Computed values

SiO2 (space group P6222, No. 180) by G0W0+BSE → exciton binding energy (lowest direct state) 1.235 eV, real part of the complex refractive index at 589 nm with excitonic effects 1.531; vs observed: refractive index 1.54 (high (β) quartz, at 589 nm, mean over directions, high-temperature form); SiO2 (α-quartz, P3121): exciton binding energy 0.6 eV (single crystal, approximate, absorption edge minus first exciton peak)